Simulation summary

Calculations on CsF6GeLi [P312] (biaxially strained by -1.5% in the (0001) plane) with SevenNet-l3i5 (machine-learned potential) yield a lowest optical phonon frequency at Γ (imaginary shown as negative) of 52.70 cm-1.